First-principles data

Calculations on the reaction Mo(CO)6 → Mo(CO)5* + CO at a full inhibitor layer of butyl(dimethylamino)dimethylsilane (bound by SiMe2(nBu)(NMe2) + H* → SiC6H15* + C2H7N; 2.1 per nm²), less one molecule per cell, on amorphous SiO2 with 4.1 OH per nm² (1.45 nm² cell, gas at 10 Pa) with transition-state theory on ωB97M-V//r2SCAN+rVV10 (remark: not checked against measurements; one patch of a glass that a learned potential made; the slab has a lower form; with estimated vibrations) yield a log10 of the net rate per site in s⁻¹, ignoring competing reactions (150 °C) of -9.3, a log10 of the net rate per site in s⁻¹, ignoring competing reactions (250 °C) of -7.6 and a log10 of the net rate per site in s⁻¹, ignoring competing reactions (350 °C) of -6.4.